{"formula": "cubic Ni5Hf", "sg": "F-43m", "xc": "HSE06", "magnetic moment [μB/atom]": 0.3}
{"formula": "tetragonal TiSrO3", "sg": "I4/mcm", "case": "F_O (6-fold site), doped with 4.17% fluorine", "xc": "PBEsol+U", "remark": "doubtful: the moment doesn't fit the electron count, so bands are partly filled on this k-mesh", "net spin moment of the cell [μB]": 0.639, "largest spin moment on one atom [μB]": 0.118}
{"formula": "tetragonal TiScP(001) surface", "sg": "P4/nmm", "case": "14.1-Å-thick slab", "xc": "PBEsol+DMFT", "largest lasting moment of a d shell in the paramagnet [μB]": 0.153, "largest instantaneous moment of a d shell [μB]": 1.643, "mass enhancement of the quasiparticles": 1.101}
{"formula": "orthorhombic Ti2HfBa3O9", "sg": "Amm2", "xc": "PBEsol", "static dielectric constant": 43}
{"formula": "rhombohedral Pb4SSeTe2", "sg": "R-3m", "xc": "optB88-vdW", "calculated widest gap near the Fermi level [eV]": 0.620, "calculated gap between filled and empty levels [eV]": 0.620}
{"formula": "Zr2Ga", "sg": "P63/mmc", "case": "neutral Zr vacancy (14-fold site), 36-atom cell", "xc": "HSEsol", "density of states within about 0.4 eV of the Fermi level [states/eV per atom]": 0.677}
{"formula": "trigonal Pt4TiSe10", "sg": "P-3m1", "xc": "GFN1-xTB (tight binding)", "density of states within about 0.4 eV of the Fermi level [states/eV per atom]": 0.631}
{"formula": "trigonal GaCr8Ta3", "sg": "P3m1", "case": "Fe_Cr (site 2 of 4), substituted fraction x = 1/24", "xc": "WC", "density of states within about 0.4 eV of the Fermi level [states/eV per atom]": 0.837}
{"formula": "tetragonal Bi2Ti(101) surface", "sg": "I4/mcm", "case": "8.9-Å-thick slab", "xc": "HSE06", "calculated band gap [eV]": 0.0}
{"formula": "BaMgAsF", "sg": "P4/nmm", "case": "P substituting for As, 1 in 8", "xc": "r2SCAN", "substitution energy [eV]": 0.1}
{"formula": "Zr2MnCu", "sg": "P4/mmm", "xc": "PBEsol", "lowest optical phonon at the zone centre (negative if imaginary) [cm⁻¹]": 104.8}
{"formula": "PbZrO3", "sg": "Pbam", "xc": "HISS", "calculated widest gap near the Fermi level [eV]": 4.441, "calculated gap between filled and empty levels [eV]": 4.441}
{"formula": "orthorhombic Pd2Ta(010) surface", "sg": "Immm", "case": "9.6-Å-thick slab", "xc": "PBEsol", "density of states within about 0.2 eV of the Fermi level [states/eV per atom]": 0.795}
{"formula": "tetragonal Ag2SrS2", "sg": "I41/amd", "case": "V_Ag^0, 30 atoms per supercell", "xc": "HSE06", "calculated widest gap near the Fermi level [eV]": 2.500, "calculated gap between filled and empty levels [eV]": 0.000}
{"formula": "Cr4N", "sg": "Fdd2", "xc": "PET-OMat-S (machine-learned potential)", "remark": "without LO-TO splitting", "highest zone-center phonon [cm-1]": 695}
{"formula": "tetragonal Sc2Ge(001) surface", "sg": "P4/nmm", "case": "7.4-Å-thick slab", "xc": "r2SCAN", "mean distance to the nearest neighbour [Å]": 2.901, "distance between the film's outermost nuclei [Å]": 5.047, "shortest distance between two atoms [Å]": 2.880}